First-principles data

B4 magnesium selenide, C_{Se}, on 1 of 24 sublattice sites by r2SCAN (remark: doubtful: differences from other cells or methods may come from unequal k-meshes, smearings or other settings) → maximum site-projected spin moment 1.199 μB
VPtSe4 [C2/m, monoclinic], isolated sheet, 2-layer-thick film by BEEF-vdW → maximum site-projected spin moment 1.177 μB
Ba2MnCrP4O14 [P1, triclinic] by N12 → maximum site-projected spin moment 4.475 μB
MnAu4Ag(101) surface [P4/mmm, tetragonal], film 9.4 angstroms in thickness by vdW-DF-C09 (remark: not the ground state) → maximum site-projected spin moment 4.092 μB
magnesium ferrite [P2/m, monoclinic] by PBEsol (remark: doubtful: a label or description may not fit the structure that was computed) → maximum site-projected spin moment 3.232 μB [measured: MgFe2O4 (spinel, Fd-3m): ordered moment 3.89 μB (for Fe, Fe3+ on tetrahedral A site, 14 mol% Mg on A sites, neutron diffraction)]
Cd26FeS27 [Fm-3m, cubic] by optPBE-vdW (remark: doubtful: the moment doesn't fit the electron count, so bands are partly filled on this k-mesh) → maximum site-projected spin moment 3.577 μB
BaCrSn2F8 [P-1] by HLE16 → maximum site-projected spin moment 3.876 μB
M-type gadolinium tantalate [C2/c, monoclinic] by HLE17 → maximum site-projected spin moment 6.662 μB